1. ferroelectric lithium metaniobate [R3c, No. 161], carbon in an interstitial position (Cᵢ): r2SCAN (remark: the spin is unsure; a lower state may be missing) unpaired-electron count n_unp at a net charge of +4 0.0, unpaired-electron count n_unp at a net charge of +3 1, unpaired-electron count n_unp at a net charge of +2 0.0, unpaired-electron count n_unp at a net charge of 0 0.0
2. amorphous InGaZnO4 of low density (4.75 g/cm³), In atom (bonded to 5 O; 3.70 Å from the defect) at an O vacancy holding one H (charge +1; as H on metal; the missing O was bonded to 3 In; nearest metals In at 2.2 Å, In at 2.2 Å, In at 3.0 Å, Zn at 3.2 Å and In at 3.7 Å): HSE06 on r2SCAN geometries (remark: such values missed their lab check, which had only other elements; a learned potential made the glass) quadrupole coupling constant C_Q of ¹¹⁵In 276 MHz
3. alpha-quartz SiO2 [P3221], Sc on Si's site, charge +1, spin 1, about C1 symmetry, nucleus: O with 1 Si at 1.66 Å, with the most spin: PBEsol on HSE06 geometries (remark: a lower, rearranged state exists) isotropic ¹⁷O hyperfine constant A_iso -14.6 MHz, A_dip(¹⁷O) (A∥ = A_iso + 2A_dip) -51.3 MHz, oxygen-17 quadrupole coupling constant (QCC) -11.2 MHz, integrated spin magnetization in the atom's Voronoi volume 0.953 electrons
4. tantalum disilicide [P6₂22, No. 180], 0.2 at% Si above stoichiometry: RPBE + dilute-defect thermodynamics (remark: the same calculation in r2SCAN missed its lab check on diffusion in compounds) c-axis effective activation energy for diffusion mediated by Si vacancies at 300 °C, E_f + E_m 3.47 eV, Q_eff ∥ c (300 °C, Ta antisite-vacancy pair, formation + migration) 8.69 eV, effective activation energy of Si interstitial diffusion along the c axis at 300 °C (formation + migration) 3.61 eV
5. adsorbed cyclo[CH₂CH₂CHCHCH] on the Si-terminated NbSi₂(101̄2) surface: r2SCAN+rVV10//rev-vdW-DF2 (remark: the same calculation in rev-vdW-DF2 missed its lab check) ΔE_f [CH₄(g)/H₂(g) reference] 4.56 eV
6. Ti(HI)N* formation from Ti(NH)I* on N/Ti-terminated TiN(100): RPBE//rev-vdW-DF2 intrinsic activation energy of the surface step, from the adsorbed reactant 2.84 eV
7. the reaction SiH(CH3)2* → SiHCH3* + CH3* on Ru(0001): harmonic transition-state theory on rev-vdW-DF2 (remark: this method missed its lab check on barriers; a bond is so stretched that an adsorbate may be little more than its pieces) log10 of the reverse reaction rate per site in s⁻¹ at unit coverages and 300 °C 4.5
8. the aqueous cleavage of the Ge-Si bond of GeH-Si at a corner of a ten-atom cage cut from silicon and capped with H, as on a (111) face, with Si elsewhere (a cluster model of SiGe) by HF2⁻, 3 further explicit waters, etchant at 1 mol/L, direct path with no adduct: ωB97M-V/SMD//B3LYP-D4 (remark: this method missed its lab check) complexation free energy at 25 °C (reactant complex minus separated reactants) 28.5 kJ mol⁻¹, Gibbs free energy of the transition state (Ge–F formation, Ge–Si cleavage and H transfer) relative to the separated reactants at 25 °C 168.7 kJ mol⁻¹, G(product complex) − G(separated reactants) at 25 °C 36.0 kJ mol⁻¹